Simulation summary

HSE06 on r²SCAN geometries gives a Zn atom (bonded to 3 O; to 4 O without the defect; 2.41 Å from the defect) at an O vacancy (charge 0; the missing O was bonded to 1 In, 1 Ga and 1 Zn; nearest metals In at 1.7 Å, Ga at 1.7 Å, Zn at 2.4 Å, Ga at 3.0 Å and Zn at 3.7 Å) in amorphous InGaZnO4 of low density (4.75 g/cm³) (remark: such values missed their lab check; a learned potential made the glass) an electric quadrupole interaction constant C_Q(⁶⁷Zn) of 48.8 MHz.

PBE0-D3(BJ)//ωB97X-D3(BJ) gives the gas-phase DEA reaction SiHFCl2 + e⁻ → SiHCl2⁻ + F (remark: not checked against measurements) a thermodynamic threshold (T = 0 K) of 4.15 eV.

RPBE on rescaled r²SCAN geometries gives the C-Cl pair (interstitial C and Cl on Cu's site) in Cu (Fm-3m) (108-site supercell) (remark: not checked against measurements) a binding energy of the lowest-energy configuration found (positive = attractive) of 0.183 eV.

r²SCAN on HSE06 geometries gives the Al–Ge complex (Al_Si–Ge_Si) in quartz (SiO2) (#154) (charge 0, spin 1/2, about C1 symmetry, nucleus: O with 1 Si at 1.60 Å and 1 Al at 1.71 Å, 2.63 Å from the atom with the most spin) (remark: HSE06, which gave the structure, may spread the hole too far) an integrated spin magnetization in the atom's Voronoi volume of 0.183 electrons.

a collision-limit estimate on r²SCAN-D4//PBE0-D3(BJ) predicts that the gas-phase reaction RuCl3 → RuCl2 + Cl (remark: not checked against measurements; spin-orbit coupling is treated only roughly) has an upper limit of log10 k∞ (k∞ in s⁻¹) at 200 °C of -15.2, an upper limit of log10 k∞ (k∞ in s⁻¹) at 300 °C of -9.9 and an upper limit of log10 k∞ (k∞ in s⁻¹) at 400 °C of -6.1.

transition-state theory on r²SCAN+rVV10 predicts that tetrakis(dimethylamido)hafnium adsorbed on a-HfO2 with a surface OH coverage of 6.7 per nm² (1.19 nm² cell, gas at 10 Pa) (remark: not checked against measurements; includes a rearrangement of the surface; one patch of a glass that a learned potential made) has a base-10 logarithm of the equilibrium fractional coverage of the intact adsorbate at 250 °C, without reactions of -0.5.

DFT (r2SCAN) gives an O dopant on a P site (O_P) in ZB InP (net spin 0 μB at charge +1 and 1 μB at charge 0) (remark: such energies were too low in their lab check) a vertical luminescence energy for conduction-band electron capture, initial defect charge +1 of 0.05 eV, a vertical photoionisation energy for electron release from charge state 0 of 0.27 eV, a classical (Franck-Condon) emission energy for radiative hole capture at charge 0 of 0.76 eV and a vertical photoionization energy for hole emission from charge state +1 of 0.98 eV.

HSE06 ΔSCF predicts that an N atom (bonded to 1 Al at 1.91 Å and 3 Ga at 1.95 to 1.96 Å; 3.9 Å from the defect's centre; 3.5 Å into the Al0.25Ga0.75N from the interface at the Ga face (0001) of GaN) at interstitial H (charge -1; 2.3 Å into the Al0.25Ga0.75N from the interface at the Ga face (0001) of GaN) in a stack of fully strained Al0.25Ga0.75N on (0001) GaN (remark: atoms' shifts narrowly missed their lab check; one small model of the interface; the alloy is an ordered stand-in) has a ΔBE (N 1s, same atom, with defect minus without) of -0.30 eV.

PBE0-D3(BJ) on r²SCAN+rVV10 geometries gives the reaction Si-OH + H2O → Si-OH + H2O of one molecule with one Si-OH bond in Si36O75H6 model of amorphous SiO2 with a 1:6 OH-to-Si ratio (at one 1.62 Å bond picked for a low transition state, with the attacked Si bonded to 4 O, and the leaving O to 1 H and 1 Si at an angle of 114° to the bond) (remark: the glass is a bond-switching model) a theoretical band gap at Γ of the host cell before the molecule is added of 8.18 eV, a theoretical supercell band gap at Γ with the unreacted molecule nearby of 7.97 eV and a theoretical cell bandgap at the Γ point after the reaction of 8.28 eV.

r²SCAN ΔSCF on r²SCAN+rVV10 geometries predicts that a C atom (bonded to 2 H, C and S) of intact adsorbed BuSH on Ru(0001), with a quarter layer of O in hcp hollows (2×2) (coverage 0.99 per nm²) (remark: its lab check passed, but had no case like this) has a C 1s binding energy (referenced to the Fermi level, calibrated to one measured line) of 284.89 eV.

r²SCAN+rVV10 predicts that wurtzite AlN doped with 33.3% Er on the cation sites (stress-free, one quasi-random Al32Er16N48 cell) (remark: this method missed its lab check) has a high-frequency dielectric constant perpendicular to the c axis of 5.13 and an ε_∞,∥ of 5.25.

BEEF-vdW on rescaled rev-vdW-DF2 geometries gives W_Al in Al3Sc(111) (top surface layer, Al/Sc-terminated) (remark: the same calculation in rev-vdW-DF2 missed its lab check on pure metals) an E_f(W_Al) with respect to solid W and Al of 2.26 eV and a seg. energy (ref. like site at depth 4.9 Å, negative favors this site) of 0.78 eV.

DD-PBE0 on HSE06 geometries gives Al on Si's site next to N on Si's site in diamond cubic Si (Fd-3m) (charge -1, spin 1/2, about Cs symmetry, nucleus: Al with 1 N at 1.95 Å and 3 Si at 2.45 to 2.50 Å, part of the defect, 3.67 Å from the atom with the most spin) (remark: the isotropic part lacks core polarization) an a_iso(²⁷Al) of -4.76 MHz and a b(²⁷Al) = (A_∥ − A_iso)/2 of 0.70 MHz.

PBEsol ΔSCF on HSE06 geometries predicts that a Hf atom (bonded to 6 O at 1.96 to 2.19 Å; 1.2 Å into the amorphous HfO2 from the SiO2/HfO2 interface nearest the channel's lower face) in a stack of HfO2/SiO2 on Si(001) (model 2) (remark: atoms' shifts narrowly missed their lab check; one small model of the interface; a final state kept from drawing electrons into an empty level; the frozen core made Hf's shifts 21% too large in test molecules) has a ΔBE(Hf 4f) vs. the amorphous HfO2 interior mean of -0.16 eV, an initial-state Hf 4f CLS (vs. a-HfO2 interior average) of -0.31 eV and a final-state part of the Hf 4f CLS (vs. a-HfO2 interior mean) of 0.15 eV.

HSE06 on r²SCAN+rVV10 geometries predicts that polar orthorhombic (Pca21) ZrO2 with Ca on 9.38% of the cation sites and compensating vacancies on 4.69% of the O sites (stress-free, one quasi-random Zr29Ca3O61 cell, uniform polarization reversal with oxygen crossing the cation planes, through Pbcm) (remark: not checked against measurements; the polar phase is strongly distorted; includes an atom's hop to another site) has an energy barrier to polarisation reversal, ΔE_b of 194.0 meV per formula unit.

rev-vdW-DF2 predicts that substitutional Bi on the N site (Bi_N) in freestanding monolayer h-BN (remark: the conduction band edge is a weakly bound state; such values missed their lab check) has a (0/1+) defect level below the bottom of the conduction band of 4.60 eV and a (1−/0) defect level below the bottom of the conduction band of -0.06 eV.

RPBE predicts that NiAl (Pm-3m) (in tension along [100], other stresses relaxed) has a tensile stress (true) at 15% extension of 7.73 GPa, a tensile stress (true) at 17.5% extension of 8.80 GPa, a tensile stress (true) at 20% extension of 9.90 GPa, a tensile stress (true) at 22.5% extension of 11.0 GPa, a tensile stress (true) at 25% extension of 12.6 GPa and a tensile stress (true) at 27.5% extension of 14.6 GPa.

rev-vdW-DF2//r²SCAN+rVV10 gives the reaction Hf(NMe2)4 → Hf(NMe2)3* + NMe2* (Hf(NMe2)4 = tetrakis(dimethylamido)hafnium) on a-TiO2 with a surface OH coverage of 4.1 per nm² (1.46 nm² cell) (remark: not checked against measurements; one patch of a glass that a learned potential made) an E(adsorbed products) − E(separated reactants) of -1.33 eV.

DFT (PBEsol) predicts that polar o-ZrO2 with 3.12% of the cations replaced by Te (stress-free, one quasi-random Zr31TeO64 cell) has an average clamped static dielectric constant of 27.1, a static dielectric tensor component ε_11 at fixed strain, with 1 along the long axis a of 24.0, a static relative permittivity ε_r along the b axis at constant strain of 29.8 and a static dielectric constant along the polar c axis at fixed strain of 27.5.

HSE06 ΔSCF on r²SCAN+rVV10 geometries gives a Hf atom (in C6H18HfN3; bonded to 3 N, and to 2 Ge of the surface) of the adsorbed product of the step Hf(NMe2)4 → Hf(NMe2)3* + NMe2* on unpassivated germanium (100) in the p(2×2) tilted-dimer structure (coverage 0.78 per nm²) (remark: not checked against measurements; the product may have lower forms; less sure, as electrons probably drifted into a level that the hole pulls down; less sure for a transition metal in a compound) a BE(Hf 4f7/2) − BE(Hf 4f7/2, Hf bonded to 4 N in gaseous Hf(NMe2)4) of 0.45 eV.

TASK predicts that oxygen vacancy near the a-Al2O3/a-SiO2 interface (4.5 Å into the amorphous SiO2 from interface 2, at a site bonded to 2 Si) (remark: one site in one model; a metastable level in HSE06; the same calculation in HSE06 missed its lab check) has a thermodynamic transition level ε(+1/0) relative to the valence band maximum of amorphous Al2O3 of 2.50 eV.

LDA on r²SCAN+rVV10 geometries predicts that a free-standing (100) film of 6 cation layers cut from polar orthorhombic (Pca21) Hf0.5Zr0.5O2 (polar axis c, Hf and Zr in alternate planes, 1×2 cell, bare, doped with 2 Gd for Hf and 1 O vacancy per 51 Å² cell, dopants in the second cation layer at the face with the lower vacuum level before doping) (remark: not checked against measurements; the doped film is only metastable) has an E_sol (from bixbyite Gd2O3, releasing m-HfO2) of 0.350 eV per Gd and a vacuum-level shift on doping at the face where the level was initially higher minus that at the face where it was initially lower of 0.36 eV.

PBE0-D3(BJ)//ωB97X-D3(BJ) gives the gas-phase abstraction SiH2Cl2 + CF3 → SiHCl2 + CHF3 a heat of reaction ΔH at 298 K of -61.6 kJ/mol.

PBEsol on r²SCAN+rVV10 geometries gives Sr impurity replacing Hf at the 180° DW on (010) in the polar o-phase (Pca2_1) of Hf0.5Zr0.5O2 (with the tetragonal pattern kept and the polar layers in register, cations ordered in planes that alternate along c, charge -2, defect at (0, 0, 0) of the non-polar parent's cell, one defect per 53 Å² of wall, wall moving with oxygen staying in its cation tetrahedron) (remark: not checked against measurements; the wall slides freely from some places; uncorrected for its images' field, which can attract the wall) an overall activation energy for the domain wall to cross the defect, easier direction of 0.359 eV and an overall DW propagation barrier across the defect site (harder direction) of 0.398 eV.